Computed values

Q: What does r2SCAN+U+rVV10 give for Na2VCl5 in C2/m?
A: The total magnetic moment per atom is 0.0 μB/atom.

Q: What does r2SCAN+U give for MnO6TiV2 in P1?
A: The total magnetic moment per atom is 0.1 μB/atom.

Task: estimate the r2SCAN meta-GGA result for FeIr in Pm-3m.
Answer: total magnetic moment per atom 0.0 μB/atom

Q: What does r2SCAN+U give for Ag2Co3F8 in C2/m?
A: The total magnetic moment per atom is 0.7 μB/atom.